Simulation summary

Pt10LiPdAg4 (Cmmm) by r²SCAN => atomic volume 15.5 Å^3/atom